| crystal | symmetry | system | theory | mean atomic volume [Å3/atom] |
|---|---|---|---|---|
| WMoN$_{3}$F$_{3}$ | Cm, No. 8 | +1.2% (100) biaxial strain | PET-OMat-S (machine-learned potential) | 16 |